Computed values

HSE06+D3(BJ) run on orthorhombic VClBr3 in Pmn2_1, no. 31, at 1 GPa finished: total magnetic moment per atom = 0.2 μB per atom
DFT-PBEsol run on GdGa2 in P6/mmm, +1% uniaxial strain along [1-100] finished: total magnetic moment per atom = 2.4 μB per atom